- interstitial H in amorphous InGaZnO4 of low density (4.75 g/cm³), 168-atom sample no. 3, Fermi level at the conduction band minimum, against ½H2: r²SCAN (remark: a learned potential made the glass; not checked against measurements; includes a lasting rearrangement of the glass) minimum E$_{form}$ over sites (q = -1, hydroxyl next to 2 trapped electrons) -0.04 eV